omega-phase titanium (+1% uniaxial strain along [0001], other dimensions held) was studied in HSE12s, where its calculated band-gap energy equals 0.00 eV. Experiment gives unstrained Ti (P63/mmc) a band gap of 0 eV (a metal, no gap).

Within PET-OMAD-S (machine-learned potential), CaMg5Ga2 in Immm (remark: without LO-TO splitting) is found to have a highest-frequency Γ mode without LO–TO splitting of 269 cm-1.